## AsSbTe3 (C2/m, monoclinic), sheet, 1 layer
HSE06+D3 results
calculated energy band gap: 0.7 eV

## Ga2Rh3V (P4/mmm, tetragonal), (110)-oriented surface, 6.0 Å film
DFT-HSE06 results
calculated energy band gap: 0.0 eV